* hydroxylated α-cristobalite SiO2(101) (single silanols, 4.9 OH/nm²), reaction O-H* + Ti(C5Me5)(OMe)3 → O-Ti(OMe)3* + C5Me5H (first ligand exchange), 1.63 nm² surface cell: RPBE//r²SCAN+rVV10 (remark: r2SCAN+rVV10 missed its lab check on barriers) reaction barrier with respect to the adsorbed initial state 1.63 eV, saddle-point energy relative to the reactant asymptote 1.64 eV, reverse energy barrier from the product state before desorption 0.75 eV